## Ta4HfNb3C4 (space group P1)
PBEsol results
B0: 239 GPa

## LiCuGa2Se4 (space group I-42m)
PET-OMAD-S (machine-learned potential) results
B0: 52 GPa

## CdHg3Te4 (space group I-42m)
Stillinger-Weber (force field) results
atomic volume: 33.8 A^3/atom

## Li6Br2I3Cl (space group P1)
G0W0+BSE results
index of refraction n at a wavelength of 589 nm accounting for electron-hole attraction: 1.867